Computed values

| formula | space group | case | functional | remark | result |
|---|---|---|---|---|---|
| GeSe$_{2}$ (amorphous) | - | reaction Se-Se + HCl → Se-Cl + H-Se of one molecule with one Se-Se bond, at one typical 2.35 Å bond, attacked Se bonded to 1 Se and 1 Ge, leaving Se bonded to 1 Se and 1 Ge at 99° to the bond | r²SCAN on r²SCAN+rVV10 geometries | not checked against measurements; a learned potential made the glass | energy of the molecule beside the bond before it reacts (relative to the free gas and the empty glass) -0.22 eV |
| Br atom transfer from adsorbed MoOBr$_{2}$ to the Si-terminated Mo$_{5}$Si$_{3}$(110) surface, leaving MoOBr* | - | - | optB88-vdW//rev-vdW-DF2 | this method puts whole depositions too far uphill | reaction energy (each species adsorbed separately) -0.16 eV |
| gas-phase dissociative ionization e⁻ + P(SiMe3)Cl2 → P(SiMe3)Cl + Cl⁺ + 2 e⁻ | - | - | PBE0-D3(BJ)//ωB97X-D3(BJ) | not checked against measurements | thermochemical threshold energy at 0 K 16.34 eV |
| gas-phase formation of SnH$_{2}$ and AlH$_{2}$Cl from SnHCl and AlH$_{3}$ via ligand exchange | - | - | collision theory for hard spheres 5 Å across | not checked against measurements; no saddle was found, and the real rate may be far lower; the pair may be trapped as a complex | log10 of an upper bound on the rate constant in cm³ molecule⁻¹ s⁻¹ (100 °C, high-pressure limit) -9.4; log10 of an upper bound on the rate constant in cm³ molecule⁻¹ s⁻¹ (200 °C, high-pressure limit) -9.3; log10 of an upper bound on the rate constant in cm³ molecule⁻¹ s⁻¹ (300 °C, high-pressure limit) -9.3; log10 of an upper bound on the rate constant in cm³ molecule⁻¹ s⁻¹ (400 °C, high-pressure limit) -9.2 |
| surface obtained by adding 8.9 O atoms per nm² to bare Al(110) | - | recoil ejection of O from the surface, outward normal impulse on an outermost oxygen atom bound to the surface via 2 aluminum neighbors, 0.90 nm² simulation cell at 0 K | r²SCAN+rVV10 on r²SCAN geometries | the same calculation in r2SCAN missed its lab check on differences between elements' cohesive energies | frozen-atom removal energy (to take neutral O far away with every atom frozen) 8.72 eV |
| Zr$_{2}$Al$_{2}$O$_{7}$ (amorphous) | - | reaction Al-O + H2 → Al-H + H-O of one molecule with one Al-O bond, one bond selected for low product energy, r = 1.81 Å, CN(attacked Al) = 5 O, CN(leaving O) = 2 Al + 1 Zr, angles to the bond at the leaving atom 104° and 136° | r²SCAN on r²SCAN+rVV10 geometries | barely checked against measurements; a learned potential made the glass; probably about 0.2 eV too low, to judge by coupled cluster on molecules; the search is unsure in glasses with a metal; the attacked bond doesn't fully break | transition-state energy (relative to the free gas and the empty glass) 1.87 eV; activation barrier (from the molecule's lowest state beside the bond) 0.81 eV |
| (001) silicon with HfO$_{2}$ over an interlayer of SiO$_{2}$ | - | O vacancy (charge 0; 4.5 Å into the amorphous HfO2 from the SiO2/HfO2 interface nearest the channel's upper face; nearest its centre are Hf at 1.8 Å, Hf at 1.9 Å and O at 2.2 Å) in a stack | PBEsol on HSE06 geometries | atoms' shifts narrowly missed their lab check; one small model of the interface | initial-state O 1s binding-energy shift caused by the defect (one atom 3.9 Å from the defect's centre) -0.03 eV; initial-state O 1s binding-energy shift caused by the defect (one atom 4.0 Å from the defect's centre, the lower in value of 2 sorts there) -0.03 eV; initial-state O 1s binding-energy shift caused by the defect (one atom 4.0 Å from the defect's centre, the higher in value of 2 sorts there) 0.17 eV; initial-state Hf 4f binding-energy shift caused by the defect (one atom 4.0 Å from the defect's centre) -0.05 eV |
| diamond-cubic Ge | Fd-3m | C on Ge's site next to N on Ge's site, at the measured lattice, charge 0, spin 1/2, about C3v symmetry, nucleus: Ge with 1 C at 1.99 Å and 3 Ge at 2.47 to 2.50 Å, 1.99 Å from the atom with the most spin, mean of 3 alike | HSE06 | the isotropic part lacks core polarization | isotropic ⁷³Ge hyperfine coupling a 13.2 MHz; axial ⁷³Ge hyperfine coupling b (A∥ = a + 2b) -0.52 MHz |